Calculated properties

Crystal  Space group  Case  Theory  Remark  E<sub>surf</sub> [J/m²]  lab value
tetragonal InPd<sub>2</sub>Lu<sub>2</sub>  P4/mbm  (100) slab, t<sub>film</sub> = 3.8 Å  DFT (r2SCAN)  -  1.40  -
bcc niobium  -  (001) slab, t<sub>film</sub> = 16.5 Å  DFT-PBEsol  doubtful: it includes the strain energy of another functional's geometry  2.56  Nb (Im-3m): mean surface energy = 2.1 J/m² (high temperature, near melting point)
tetragonal ordered In<sub>0.8</sub>Al<sub>0.2</sub>P  I-4  (100) slab, t<sub>film</sub> = 13.9 Å  DFT-PBE  -  0.87  -
orthorhombic CoFe<sub>3</sub>B<sub>2</sub>  Fmm2  (110) slab, t<sub>film</sub> = 8.8 Å  PET-OMat-S (machine-learned potential)  -  2.71  -